Calculated properties

α-quartz SiO2 [P3221, no. 154], N_i center, charge -1; DFT (r2SCAN); Bader charge of O (mean over 3 atoms 2.8 Å from the defect's centre): -1.62 e; Bader charge of O (one atom 3.0 Å from the defect's centre): -1.60 e; Bader charge of O (mean over 2 atoms 3.2 Å from the defect's centre): -1.62 e; Bader charge of O (mean over 2 atoms 3.3 Å from the defect's centre): -1.62 e; Bader charge of Si (one atom 3.5 Å from the defect's centre): 3.22 e; Bader charge of O (one atom 4.1 Å from the defect's centre): -1.60 e